## YbAg (space group Pm-3m)
PBEsol results
f-electron excitation energy to the unoccupied bands in the Hubbard-I approximation: 0.2 eV

## tetragonal YbIn2Te3 (space group I4/mmm, tetragonal)
PBEsol results
f-electron excitation energy to the unoccupied bands in the Hubbard-I approximation: 0.9 eV